Simulation summary

Formula; Symmetry; System; Method; Result; experiment
PbSiGe2; R3m, #160; -; PBEsol+SOC; density of states within about 0.2 eV of the Fermi level 0.142 states/eV per atom; -
Pb2NCl; R-3m; at 1 GPa; GGA-PBE; density of states within about 0.2 eV of the Fermi level 0.116 states/eV per atom; -
Co4ScSi; P-6m2, #187; -1.2% biaxial strain in the (0001) plane; GGA-PBE; "density of states within about 0.2 eV of the Fermi level 1.171 states/eV per atom; spin polarisation near the Fermi level -56.41 %; largest spin moment on one atom 1.310 μB; energy relative to the unstrained cell 3.303 meV/atom; mean in-plane stress, positive in tension -3.017 GPa"; -
Sb2IrCoO6; P4mm; -; r2SCAN+rVV10; "density of states within about 0.2 eV of the Fermi level 0.310 states/eV per atom; spin polarisation near the Fermi level -66.22 %; largest spin moment on one atom 2.673 μB"; -
AlGaTi2; Cmmm, #65; +1.5% uniaxial strain along [010], other dimensions held; GGA-PBEsol; "density of states within about 0.2 eV of the Fermi level 0.855 states/eV per atom; mean Fermi velocity 3.197 10⁵ m/s; energy relative to the unstrained cell 1.895 meV/atom; uniaxial stress, positive in tension 2.731 GPa"; -
L12 Ni3Co; -; -; WC; "density of states within about 0.2 eV of the Fermi level 1.489 states/eV per atom; mean Fermi velocity 2.387 10⁵ m/s; spin polarisation near the Fermi level -80.01 %; largest spin moment on one atom 1.714 μB"; Ni3Co (Fm-3m): ordered moment = 1.9 μB (for Co, neutron diffraction)
Ni2PtSi6; P-3m1, #164; -; GGA-PBE; density of states within about 0.2 eV of the Fermi level 0.300 states/eV per atom; -
MoPAs; Cmc2_1, #36; +3.6% uniaxial strain along [100], other dimensions held; LDA; density of states within about 0.2 eV of the Fermi level 0.218 states/eV per atom; -
W2AgO6; Fm-3m, #225; -; r²SCAN; density of states within about 0.2 eV of the Fermi level 0.154 states/eV per atom; -
ZnPbSTe; P4/mmm, #123; at 1 GPa; SCAN; "density of states within about 0.2 eV of the Fermi level 0.305 states/eV per atom; mean Fermi velocity 5.810 10⁵ m/s"; -
Ag3Cd; I4/mmm, #139; -; PW91; "density of states within about 0.2 eV of the Fermi level 0.271 states/eV per atom; mean Fermi velocity 13.97 10⁵ m/s"; -
AgNiIn2; F-43m, #216; -; GGA-PBE; "density of states within about 0.2 eV of the Fermi level 0.387 states/eV per atom; mean Fermi velocity 6.926 10⁵ m/s"; -